We ran ωB97M-V//r2SCAN+rVV10 on the reaction N-H* + ZrCp(NMe2)3 → N-Zr(NMe2)3* + CpH (ZrCp(NMe2)3 = (cyclopentadienyl)tris(dimethylamido)zirconium) on a-Si3N4 with 4.3 NH2/nm² and 4.3 NH/nm² (supercell area of 1.16 nm²) (remark: r2SCAN+rVV10 missed its lab check on barriers; its edge-sharing tetrahedra may be unusually reactive; one patch of a glass that a learned potential made; the slab has a lower form) and found that its transition-state energy relative to the adsorbed state is 1.76 eV and its TS energy relative to separated reactants is 0.54 eV.
We ran r2SCAN+rVV10 on the reaction OMe* + BuSH → SBu* + MeOH (BuSH = butanethiol) on OCH3-functionalized α-cristobalite SiO2(101) (4.9 groups nm⁻²) (supercell area of 1.63 nm²) (remark: this method missed its lab check on barriers) and found that its transition-state energy relative to the adsorbed state is 1.89 eV and its TS energy relative to separated reactants is 1.39 eV.
We ran r2SCAN+rVV10 on the reaction SiHCl3 → SiHCl2* + Cl* on clean p(2×2)-reconstructed Ge(100) surface with asymmetric dimers (supercell area of 1.28 nm²) (remark: this method missed its lab check on barriers; a lower path may exist) and found that its transition-state energy relative to the adsorbed state is 0.44 eV and its TS energy relative to separated reactants is -0.05 eV.
When the reaction Sr-O + H2O → Sr-OH + H-O of one molecule with one Sr-O bond in glassy SrTiO3 (one 2.63 Å bond, chosen for its low-lying saddle point, between the attacked Sr (bonded to 7 O) and the leaving O (bonded to 1 Ti and 3 Sr, at 90°, 118° and 145° to the bond)) is calculated with r2SCAN on r2SCAN+rVV10 geometries (remark: barely checked against measurements; a learned potential made the glass; other bonds change too; probably about 0.2 eV too low, to judge by coupled cluster on molecules; the search is unsure in glasses with a metal; next to no barrier is left with zero-point energy; the attacked bond doesn't fully break), the E_TS − E(lowest state of the molecule beside the bond) is 0.03 eV.
We ran rev-vdW-DF2//r2SCAN+rVV10 on the reaction BH2* → BH* + H* (decomposition of an adsorbed fragment; the group's H moves to a surface Si atom that is three or more bonds from its site, and its B atom bonds to a surface Si atom that is two bonds from its site) at the two atoms of one dimer (Si-BH2 and Si-H) on otherwise clean Si(001)-2×1, strained by −1.5% in its plane (2.29 nm² cell) (remark: r2SCAN+rVV10 missed its lab check on barriers; a lower path may exist; a state with two lone dangling bonds may have a lower, spin-polarized form; the surface rearranged as it relaxed) and found that its barrier height with respect to the start of the path is 1.70 eV and its activation energy of the reverse reaction is 1.90 eV.
When the reaction BuCCH → C6H10* (in which its C bonds to the surface's N; BuCCH = 1-hexyne) on bare TiN(100) surface (supercell area of 1.16 nm²) is calculated with optB88-vdW//r2SCAN+rVV10 (remark: r2SCAN+rVV10 missed its lab check on barriers), the transition-state energy relative to the adsorbed state is 0.82 eV and the TS energy relative to separated reactants is -0.18 eV.
We ran HSE06-D3(BJ)//r2SCAN+rVV10 on the reaction WCl5 → WCl4* + Cl* on amorphous Al2O3 surface with an OH density of 7.2 nm⁻² (supercell area of 1.11 nm²) (remark: r2SCAN+rVV10 missed its lab check on barriers; a higher saddle may lie on the way; an unconfirmed saddle; includes a surface proton's move; one patch of a glass that a learned potential made; other bonds change too; the adsorbed molecule has a nearly broken bond; the slab has a lower form) and found that its transition-state energy relative to the adsorbed state is 0.38 eV.
We ran HSE06-D3(BJ)//r2SCAN+rVV10 on the reaction N2H4(g) → N2H3* + H* (dissociative adsorption; N2H3 goes to the Ga atom and H to the N atom) at two bonded surface atoms (bare Ga and bare N) on clean GaN(11-20) (1.14 nm² cell) (remark: r2SCAN+rVV10 missed its lab check on barriers) and found that its barrier height ΔE‡ referenced to the adsorbed reactant state is 1.64 eV, its E_TS relative to the separated reactants is -0.40 eV and its activation barrier for the reverse reaction is 1.61 eV.
We ran optB88-vdW//r2SCAN+rVV10 on the reaction C4H4N* + H2 → pyrrole + H* at a full inhibitor layer of pyrrole (bound by pyrrole → C4H4N* + ½ H2; 4.6 per nm²) on Mo(110) (clean surface) (supercell area of 1.54 nm²) (remark: r2SCAN+rVV10 missed its lab check on layers' densities and losses; a higher saddle may lie on the way) and found that its transition-state energy relative to the adsorbed state is 0.80 eV, its TS energy relative to separated reactants is 0.70 eV and its largest on-path barrier, referenced to a local minimum along the path is 1.35 eV.
We ran r2SCAN+rVV10 on the reaction Sb (second layer) + Si (top layer) → Sb (top layer) + Si (second layer) (direct exchange between the top two layers; the two bonded atoms swap places directly, with no adatom or vacancy to help) on clean silicon (001) surface with a 2×1 reconstruction (surface supercell of 2.36 nm²) (remark: not checked against measurements; a bare dimer is flat rather than buckled in some state; its electronic state is in doubt) and found that its activation barrier is 0.83 eV and its activation energy of the reverse reaction is 2.06 eV.
When the reaction AsH3 → AsH2* + H* on Si0.5Ge0.5(100)-(2×1), with one Cl on each dimer atom (1.22 nm² cell) is calculated with rev-vdW-DF2//r2SCAN+rVV10 (remark: r2SCAN+rVV10 missed its lab check on barriers; one random arrangement of the alloy), the transition-state energy relative to the adsorbed state is 1.55 eV and the TS energy relative to separated reactants is 1.41 eV.
We ran optB88-vdW//r2SCAN+rVV10 on the reaction aniline → NHPh* + H* (by N-H scission, on the surface's metal atoms) on Ru(0001) with O adatoms occupying 25% of the hcp hollow sites in a (2×2) array (supercell area of 1.01 nm²) (remark: r2SCAN+rVV10 missed its lab check on barriers) and found that its transition-state energy relative to the adsorbed state is 1.49 eV and its TS energy relative to separated reactants is -0.15 eV.